According to GGA-PBEsol, Mg$_{2}$Cd$_{3}$S$_{2}$Se$_{3}$ (space group No. 160) has a reciprocal of the direction-averaged inverse hole effective mass of 0.315 m0.